First-principles data

- Al1 Ga1 Sb2 (P-4m2, tetragonal), Mo substituting for Al, alloy with an ordered atomic arrangement: r²SCAN+rVV10 with HSE06 band edges (remark: spin-orbit coupling matters here, and is left out; less sure for a partly filled d or f shell) transition level ε(+1/0) measured from the VBM 0.67 eV, donor ionization energy (+1/0) 0.42 eV, acceptor ionization energy (0/−1) 0.97 eV, transition level ε(0/−1) measured down from the CBM 0.12 eV
- amorphous In-Zn oxide (In:Zn = 1:1), O atom (bonded to 3 In and 1 Zn; 3.20 Å from the defect) at interstitial H (charge -1; as a hydroxyl; nearest metals In at 2.6 Å, In at 2.7 Å, In at 3.2 Å, In at 3.2 Å and In at 3.4 Å): DFT-r2SCAN (remark: such values missed their lab check; a learned potential made the glass; it may ionize in a larger cell; metals trap two of the electrons, and in HSE06 such forms are almost never as stable as charge +1) C_Q(¹⁷O) 1.56 MHz, electric field gradient asymmetry parameter 0.80
- Be-substituted InAlP$_{2}$ (P-4m2, 12.5% of the Al sublattice, dopant concentration 1.4×10²¹ cm⁻³), ordered alloy phase, periodic dopants in the neutral charge state, undoped r2SCAN lattice vectors, spin-orbit effects omitted: LAK on r²SCAN geometries (remark: the same calculation in HSE06 missed its lab check) calculated bandgap shift of the undoped host with the same number of holes and a uniform compensating background 0.048 eV, m*$_{opt}$ (undoped host + jellium, same hole concentration) 0.740 m₀, unscreened ħω_p (undoped host, same hole concentration in jellium) 1.59 eV
- monoclinic (P21/c) ZrO2 with Sc on 3.12% of the cation sites and H on 1.56% of the anion sites, stress-free, one quasi-random Zr31ScO63H cell: r²SCAN+rVV10 effective coordination number around H 2.9, mean bond length around H 2.148 angstrom